Task: estimate the r²SCAN+rVV10+SOC result for a neutral vacancy on the Ru sublattice (next to 4 Nb and 8 Ru) in CoRu5NbTa [P4/mmm] (32-atom cell).
Answer: density of states within about 0.4 eV of the Fermi level 1.037 states/eV per atom